Computed values

Task: estimate the ωB97M-V//PBE0-D3(BJ) result for the gas-phase reaction Ge(SiH3)Cl3 → GeCl3 + SiH3.
Answer: bond strength as the dissociation enthalpy at T = 298 K 294.1 kJ/mol, Gibbs free energy of reaction at 298 K and 1 bar 245 kJ/mol, Gibbs free energy of reaction at 500 K and 1 bar 211 kJ/mol and Gibbs free energy of reaction at 700 K and 1 bar 177 kJ/mol

Task: estimate the ωB97M(2)//PBE0-D3(BJ) result for the gas-phase reaction HfH(OMe)3 → Hf(OMe)3 + H (remark: not checked against measurements).
Answer: bond strength as the dissociation enthalpy at T = 298 K 332.9 kJ/mol